| compound | symmetry | system | method | remark | result |
|---|---|---|---|---|---|
| GaGeP | P3m1, trigonal | +1.5% shear deformation between [0001] and [11-20] | DFT-r2SCAN | - | E_strained − E_unstrained 0.752 meV per atom; τ_shear 0.760 GPa |
| Sc2GaN3 | P-3m1, trigonal | ε_biax = +1% in the (0001) plane | DFT-r2SCAN | - | E_strained − E_unstrained 3.255 meV per atom; average in-plane stress (tensile positive) 5.003 GPa |
| cubic SrTiO3 | - | +3.38% shear deformation between [110] and [001] | DFT-PBEsol | - | E_strained − E_unstrained 4.842 meV per atom; τ_shear 3.868 GPa |
| W2AlGaS8 | Cm | +6.75% shear strain between [010] and [100] | PET-OMat-S (machine-learned potential) | - | E_strained − E_unstrained 9.091 meV per atom; τ_shear 2.216 GPa |
| Mg3BN3 | P4/mmm, tetragonal | ε_biax = -1.6% in the (001) plane | DFT-r2SCAN | - | E_strained − E_unstrained 5.624 meV per atom; average in-plane stress (tensile positive) -5.221 GPa |
| BaCu4As2 | Cmmm, orthorhombic | ε_biax = -1.2% in the (100) plane | DFT-r2SCAN | doubtful | E_strained − E_unstrained 2.218 meV per atom |
| Sr2Ru4Ge2AsP | Amm2, orthorhombic | ε_biax = +2% in the (100) plane | DFT-r2SCAN | - | E_strained − E_unstrained 8.435 meV per atom; average in-plane stress (tensile positive) 3.422 GPa |
| VPt3 | Pm-3m, cubic | +1.5% axial strain in the [001] direction | CHGNet 0.3.0 (machine-learned potential) | - | E_strained − E_unstrained 0.693 meV per atom; σ (uniaxial, tension positive) 0.993 GPa |
| ordered Ga0.25Al0.75N | R-3m, rhombohedral | +0.75% axial strain in the [1-100] direction | PET-OMat-S (machine-learned potential) | - | E_strained − E_unstrained 0.679 meV per atom; σ (uniaxial, tension positive) 3.306 GPa |
| antiperovskite Ti3InN | - | ε_biax = -2% in the (001) plane | vdW-DF3-opt1 | doubtful | E_strained − E_unstrained 3.263 meV per atom |
| Ga3Al2P2Sb3 | R3m, rhombohedral | +2.25% shear deformation between [11-20] and [1-100] | r2SCAN+rVV10 | - | E_strained − E_unstrained 1.737 meV per atom; τ_shear 0.987 GPa |
| CaIn2SnO6 | R3, rhombohedral | +1.5% biaxial strain in (10-10), no Poisson relaxation | DFT-r2SCAN | - | E_strained − E_unstrained 6.081 meV per atom; average in-plane stress (tensile positive) 4.830 GPa |
| LaLuNb2O8 | Cm, monoclinic | ε_biax = -2% in the (001) plane | r2SCAN+rVV10 | - | E_strained − E_unstrained 7.956 meV per atom; average in-plane stress (tensile positive) -4.748 GPa |
| MgLu3O | Pm-3m | +3% biaxial strain in the (111) plane, other dimensions held | PET-OMAD-S (machine-learned potential) | - | E_strained − E_unstrained 19.48 meV per atom; average in-plane stress (tensile positive) 4.786 GPa |
| zinc-blende GaN | - | +3.6% shear deformation between [110] and [001] | DFT-r2SCAN | - | E_strained − E_unstrained 7.503 meV per atom; τ_shear 5.755 GPa |
| ordered Cd0.25Hg0.75O | Pm, monoclinic | ε_biax = +2% in the (010) plane | BEEF-vdW | - | E_strained − E_unstrained 3.789 meV per atom; average in-plane stress (tensile positive) 1.727 GPa |
| rutile SnO2 | P42/mnm, tetragonal | ε_biax = -3.6% in the (100) plane | DFT-r2SCAN | - | E_strained − E_unstrained 28.57 meV per atom; average in-plane stress (tensile positive) -10.53 GPa |
| Mg3TaN3 | Cmcm, orthorhombic | ε_biax = +1% in the (100) plane | MACE-MPA-0 (machine-learned potential) | - | E_strained − E_unstrained 0.830 meV per atom; average in-plane stress (tensile positive) 1.003 GPa |
| MgZn4S3Se2 | R3m, rhombohedral | +3.6% axial strain in the [1-100] direction | DFT-r2SCAN | - | E_strained − E_unstrained 6.993 meV per atom; σ (uniaxial, tension positive) 2.939 GPa |
| 1T-HfS2 | P-3m1, trigonal | +1.5% shear deformation between [1-100] and [11-20] | r2SCAN+D3(BJ) | - | E_strained − E_unstrained 0.976 meV per atom; τ_shear 0.933 GPa |
| RbTlIn2Cl4 | P2/m | +3.6% biaxial strain in the (010) plane, other dimensions held | DFT (LDA) | - | E_strained − E_unstrained 12.95 meV per atom; average in-plane stress (tensile positive) 1.740 GPa |
| Zn3S2Se | R3m | +4.5% biaxial strain in the (0001) plane | optPBE-vdW | - | E_strained − E_unstrained 31.56 meV per atom; average in-plane stress (tensile positive) 4.962 GPa |
| Tl2HSBr | P21/m | +2% uniaxial strain along [100] | DFT-PBEsol | - | E_strained − E_unstrained 0.448 meV per atom; σ (uniaxial, tension positive) 0.272 GPa |
| Cd3ZnSTe3 | R3m | -3% biaxial strain in the (11-20) plane | Stillinger-Weber (force field) | - | E_strained − E_unstrained 15.64 meV per atom; average in-plane stress (tensile positive) -2.858 GPa |